We ran r2SCAN+rVV10 with HSE06 band edges on SiO₂(101) [P4₁2₁2] grown on cubic HfO₂(111), lattice match 2 and found that its valence-band offset (SiO₂ minus HfO₂) is -0.186 eV and its conduction-band offset (SiO₂ minus HfO₂) is 1.94 eV.

We ran r2SCAN+rVV10 with HSE06 band edges on ZnSiN₂(010) grown on Si₂N₂O(110) and found that its valence-band offset (ZnSiN₂ minus Si₂N₂O) is 0.743 eV and its conduction-band offset (ZnSiN₂ minus Si₂N₂O) is -1.03 eV.